First-principles data

We ran DFT (r2SCAN) on W$_{4}$Ta$_{5}$ (I4/mmm) and found that its equilibrium crystal shape (ECS) elongation is 1.01, its flatness of the equilibrium crystal shape is 1, its area-weighted mean surface energy from the Wulff construction is 3.07 J/m², its 5 nm particle formation energy is 0.322 eV per atom and its equilibrium crystal shape (ECS) sphericity Ψ is 0.95.
We ran DFT (r2SCAN) on Au$_{2}$Gd (I4/mmm) and found that its equilibrium crystal shape (ECS) elongation is 1.22, its flatness of the equilibrium crystal shape is 1, its percentage of total facet area from the dominant form in the equilibrium morphology is 38 %, its area-weighted mean surface energy from the Wulff construction is 1.07 J/m², its 5 nm particle formation energy is -0.666 eV per atom and its equilibrium crystal shape (ECS) sphericity Ψ is 0.92.
We ran DFT (r2SCAN) on layered perovskite RuSr$_{2}$O$_{4}$ (I4/mmm) and found that its equilibrium crystal shape (ECS) elongation is 1, its flatness of the equilibrium crystal shape is 1.17, its percentage of total facet area from the dominant form in the equilibrium morphology is 40 %, its area-weighted mean surface energy from the Wulff construction is 0.93 J/m², its 5 nm particle formation energy is -2.241 eV per atom and its A({001})/A$_{total}$ from the Wulff construction is 39.5 %.
When Th2S3-type Ti$_{2}$O$_{3}$ (Pnma) is calculated with DFT (r2SCAN), the equilibrium crystal shape (ECS) elongation is 1.069, the flatness of the equilibrium crystal shape is 1.03, the percentage of total facet area from the dominant form in the equilibrium morphology is 27 %, the area-weighted mean surface energy from the Wulff construction is 1.58 J/m², the 5 nm particle formation energy is -3.050 eV per atom and the equilibrium crystal shape (ECS) sphericity Ψ is 0.94.
We ran r2SCAN+rVV10 on ordered InSb$_{0.5}$As$_{0.5}$ (I$\bar{4}$2d) and found that its equilibrium crystal shape (ECS) elongation is 1.01, its flatness of the equilibrium crystal shape is 1, its percentage of total facet area from the dominant form in the equilibrium morphology is 59 %, its area-weighted mean surface energy from the Wulff construction is 0.624 J/m², its 5 nm particle formation energy is -0.114 eV per atom and its equilibrium crystal shape (ECS) sphericity Ψ is 0.93.
When InHgCuTe$_{3}$ (Cm) is calculated with r2SCAN+rVV10, the equilibrium crystal shape (ECS) elongation is 1.12, the flatness of the equilibrium crystal shape is 1.02, the area-weighted mean surface energy from the Wulff construction is 0.41 J/m², the 5 nm particle formation energy is -0.169 eV per atom and the equilibrium crystal shape (ECS) sphericity Ψ is 0.93.
When ZrSnB$_{2}$O$_{6}$ (R$\bar{3}$) is calculated with DFT (r2SCAN), the equilibrium crystal shape (ECS) elongation is 1, the flatness of the equilibrium crystal shape is 4.24, the percentage of total facet area from the dominant form in the equilibrium morphology is 62 %, the area-weighted mean surface energy from the Wulff construction is 0.27 J/m², the 5 nm particle formation energy is -2.585 eV per atom and the equilibrium crystal shape (ECS) sphericity Ψ is 0.659.
We ran DFT (r2SCAN) on Ta$_{2}$La$_{3}$N$_{6}$ (I4/mmm) and found that its equilibrium crystal shape (ECS) elongation is 1, its flatness of the equilibrium crystal shape is 1.161, its percentage of total facet area from the dominant form in the equilibrium morphology is 33 %, its area-weighted mean surface energy from the Wulff construction is 1.32 J/m², its 5 nm particle formation energy is -1.479 eV per atom and its equilibrium crystal shape (ECS) sphericity Ψ is 0.92.
When NiZr$_{6}$Te$_{2}$ (P$\bar{6}$2m) is calculated with DFT (r2SCAN), the equilibrium crystal shape (ECS) elongation is 1.21, the flatness of the equilibrium crystal shape is 1, the percentage of total facet area from the dominant form in the equilibrium morphology is 41 %, the area-weighted mean surface energy from the Wulff construction is 1.46 J/m², the 5 nm particle formation energy is -0.414 eV per atom and the equilibrium crystal shape (ECS) sphericity Ψ is 0.95.
We ran DFT (r2SCAN) on Ti6NiC4 (Cmcm) and found that its equilibrium crystal shape (ECS) elongation is 1.12, its flatness of the equilibrium crystal shape is 1, its percentage of total facet area from the dominant form in the equilibrium morphology is 39 %, its area-weighted mean surface energy from the Wulff construction is 2.225 J/m², its 5 nm particle formation energy is -0.632 eV per atom and its equilibrium crystal shape (ECS) sphericity Ψ is 0.88.
We ran DFT (r2SCAN) on Ir$_{5}$Fe (Cmmm) and found that its equilibrium crystal shape (ECS) elongation is 1.01, its flatness of the equilibrium crystal shape is 1.01, its area-weighted mean surface energy from the Wulff construction is 2.58 J/m², its 5 nm particle formation energy is 0.229 eV per atom and its equilibrium crystal shape (ECS) sphericity Ψ is 0.92.
When Ruddlesden–Popper Zr$_{2}$Ba$_{3}$O$_{7}$ is calculated with r2SCAN+rVV10, the equilibrium crystal shape (ECS) elongation is 1, the flatness of the equilibrium crystal shape is 1.53, the percentage of total facet area from the dominant form in the equilibrium morphology is 43 %, the area-weighted mean surface energy from the Wulff construction is 1.05 J/m², the 5 nm particle formation energy is -3.398 eV per atom and the equilibrium crystal shape (ECS) sphericity Ψ is 0.868.